tetragonal Mn4Al13Si4 (I-4m2), Mn-site Fe (Fe_Mn), 1 in 8; DFT-HSE06; DOS near E_F (about ±0.4 eV) 0.322 states/eV per atom; spin polarization around the Fermi energy 8.61 %; total spin moment m_s of the cell 18.85 μB; maximum local spin moment 3.048 μB
cubic Pd2P (Fm-3m), Pd-site Pt (Pt_Pd), 1 in 16; optB88-vdW; DOS near E_F (about ±0.4 eV) 0.687 states/eV per atom
Cr2GaC MAX phase (P63/mmc), Ga-site Mg (Mg_Ga), 1 in 8; DFT-r2SCAN; DOS near E_F (about ±0.4 eV) 0.777 states/eV per atom
tetragonal VWCr2 (P4/mmm), neutral vacant vanadium site (Va_V), 32-atom cell; r2SCAN-L; DOS near E_F (about ±0.4 eV) 0.848 states/eV per atom
cubic NbMnFeAl (F-43m), Nb-site Ta (Ta_Nb), 1 in 8; r2SCAN+rVV10; DOS near E_F (about ±0.4 eV) 0.551 states/eV per atom; spin polarization around the Fermi energy -17.75 %; total spin moment m_s of the cell 39.59 μB; maximum local spin moment 3.470 μB
SrPdPO5 (C2/c); DFT-HSE06; DOS near E_F (about ±0.4 eV) 0.084 states/eV per atom
Ti5In6 (C2/m); DFT-r2SCAN; DOS near E_F (about ±0.4 eV) 0.749 states/eV per atom
orthorhombic Ta7W (Cmmm); DFT-PBEsol; DOS near E_F (about ±0.4 eV) 1.202 states/eV per atom
orthorhombic Mg4La2PdAu (Amm2); DFT-HSE06; DOS near E_F (about ±0.4 eV) 0.489 states/eV per atom
TaNb2C2 (R-3m); DFT-PBEsol; DOS near E_F (about ±0.4 eV) 0.402 states/eV per atom
tetragonal SrMg4La5 (P4/mmm), neutral Mg-on-La antisite (Mg_La) (13-fold site), 40-atom cell; r2SCAN+SOC; DOS near E_F (about ±0.4 eV) 1.096 states/eV per atom
tetragonal MgY4Ag5 (P4/mmm); DFT-PBEsol; DOS near E_F (about ±0.4 eV) 0.750 states/eV per atom
TiNb11 (P2/m); DFT-PBEsol; DOS near E_F (about ±0.4 eV) 1.434 states/eV per atom
WAs2 (C2/m), Sc substituting for W, 1 in 12; DFT-r2SCAN; DOS near E_F (about ±0.4 eV) 0.370 states/eV per atom
trigonal TaW3S2Se6 (P3m1), neutral Ta-on-W antisite (Ta_W) (site 2 of 3), 36-atom cell; OFR2; DOS near E_F (about ±0.4 eV) 0.297 states/eV per atom
monoclinic Y3Ta6ON11 (Cm), far pair; OFR2; DOS near E_F (about ±0.4 eV) 0.224 states/eV per atom
tetragonal HfV2WN2 (P4mm), N-site P (P_N) (next to 4 Hf, 1 V and 1 W), 25% P; DFT (LDA); DOS near E_F (about ±0.4 eV) 0.655 states/eV per atom
Hf2Cr3Si (P63/mmc), Nb substituting for Hf, 1 in 12; optB88-vdW; DOS near E_F (about ±0.4 eV) 0.872 states/eV per atom
orthorhombic SrAu2Ge2 (Cmme), Ge-site Al (Al_Ge) (4-fold site), 1 in 12; DFT-r2SCAN; DOS near E_F (about ±0.4 eV) 0.377 states/eV per atom
monoclinic Pt5PdGe2Si (Cm), neutral vacant Pt site (Va_Pt) (site 2 of 3), 27-atom cell; r2SCAN+D3(BJ); DOS near E_F (about ±0.4 eV) 0.231 states/eV per atom
tetragonal GdOs2Si2 (I4/mmm), Os-site Au (Au_Os), 1 in 10; LDA+U+SOC; DOS near E_F (about ±0.4 eV) 0.480 states/eV per atom; total spin moment m_s of the cell 35.27 μB; maximum local spin moment 6.865 μB; maximum magnitude of the site-projected orbital moment 0.005 μB
rhombohedral MgPd4Sn2 (R-3m), Pd-site Cu (Cu_Pd) (5-fold site), 1 in 16; DFT-PBEsol; DOS near E_F (about ±0.4 eV) 0.445 states/eV per atom
tetragonal YGa6 (P4/nbm); DFT-r2SCAN; DOS near E_F (about ±0.4 eV) 0.183 states/eV per atom
hexagonal YRuGa (P-6m2), neutral vacant Y site (Va_Y), 36-atom cell; HISS; DOS near E_F (about ±0.4 eV) 0.461 states/eV per atom